First-principles data

## HfO2(001) (monoclinic, aminated, 3.8 bridging NH2 + 3.8 bridging OH per nm²), surface Hf atom (bonded to 5 O and N, and to O of the adsorbate; 1.2 Å below the adsorbate-free surface's top heavy atom) beside intact adsorbed H2O, adsorbed at an areal density of 0.95/nm²
HSE06 ΔSCF on r2SCAN+rVV10 geometries results
remark: its lab check passed, but had no case like this; the surface is metastable, as it has a lower form; its calibration, in a metal, may not carry over; at best metastable, as a reacted form is lower; less sure for a transition metal in a compound
core-level Hf 4f7/2 binding energy (from the vacuum level of the adsorbate-free surface, calibrated to one measured line): 20.65 eV